formula; space group; case; functional; result
Ba2AgCu (11-20) surface; R3m; 9.2-Å-thick slab; DFT (r2SCAN); "mean distance to the nearest neighbour 2.952 Å; distance between the film's outermost nuclei 6.884 Å; shortest distance between two atoms 2.591 Å"
zinc cyanamide (110) surface; I-42d; 6.2-Å-thick slab; hybrid DFT (HSE06); "mean distance to the nearest neighbour 1.388 Å; distance between the film's outermost nuclei 4.775 Å; shortest distance between two atoms 1.182 Å"
PdAu2Sn6; -; slab cut parallel to the (100) plane, thickness ≈ 10 Å, indices referred to the ordered cell, In substituted for the outermost Sn; DFT-PBEsol; "mean distance to the nearest neighbour 2.742 Å; height between the outermost atoms 9.346 Å; distance from a replaced site to the nearest atom of the rest of the film 2.740 Å"
HgAs2 (11-20) surface; P-3m1; 11.1-Å-thick slab; DFT-PBEsol; "mean distance to the nearest neighbour 2.611 Å; distance between the film's outermost nuclei 9.522 Å; shortest distance between two atoms 2.468 Å"